Computed values

SiO₂(101̄0) (P3₂21) with a BeO(0001)B (P6₃mc) overlayer, coincidence cell 4; r²SCAN+rVV10; minimum interfacial distance 1.47 angstrom